Simulation summary

When thermal ALD of CuAl2 on Al/Cu-terminated θ-CuAl2(101) from Cu(dmap)2, then AlI3, then H2 (doses: 10 Pa for 2 s then 100 Pa for 10 s then 100 Pa for 10 s, with 5 s purges, dmap: 1-dimethylamino-2-propoxide) is calculated with a mean-field microkinetic model on optB88-vdW//rev-vdW-DF2 (worse than guessing on published processes) (remark: this model missed its lab check; the precursor already loosens a ligand as it lands; the model has no sink for the precursor's carbon, so any that stays limits growth; saturation is unsure, as dense layers rebuild the surface; no growth of CuAl2; that may be false, as this functional puts deposition too far uphill), the net Al atom uptake per ALD cycle at 200 °C is 0.00 atoms/nm², the net Cu atom uptake per ALD cycle at 200 °C is 0.10 atoms/nm², the net Al atom uptake per ALD cycle at 400 °C is 0.00 atoms/nm² and the net Cu atom uptake per ALD cycle at 400 °C is 0.00 atoms/nm². When the reaction Ir(CH2CHCH2)3(g) + 21/2 chd(g) → Ir(s) + 21/2 C6H6(g) + 9 CH4(g) (chd: 1,3-cyclohexadiene) is calculated with rev-vdW-DF2 (remark: this method missed its lab check, putting depositions too far uphill), the reaction energy (electronic) is -12.74 eV, the reaction free energy at 200 °C with each gas at 1 bar is -18.00 eV, the reaction free energy at 300 °C with each gas at 1 bar is -18.98 eV and the reaction free energy at 400 °C with each gas at 1 bar is -19.96 eV. When the band of the La-O stretch of O bonded to Hf and two La (mixed with the Hf-Cl stretch of Cl bonded to Hf; one mode per cell) at the reacting site after the step HfCl4 → HfCl3* + Cl* on clean hexagonal La2O3(0001) (1.2 nm² supercell) is calculated with r2SCAN+rVV10 (remark: not checked against measurements; other bonds also changed, which the equation doesn't show; the product may have lower forms; less sure, as it couples to atoms that were held), the IR intensity per cell with the field normal to the surface is 0.0 km/mol. When the aqueous [Sn(C2H4NO2)2] complex (distorted pyramidal, with the ion at the apex, singlet, ligand bound by 2 amine N and 2 carboxyl O; ligand, in any protonation state: glycinate) is calculated with ωB97M-V/SMD//B3LYP-D4 with no outer waters, the Wiberg bond order between tin and the coordinated carboxyl oxygen is 0.42 and the Sn–ligand Wiberg bond order (amine N donor) is 0.34.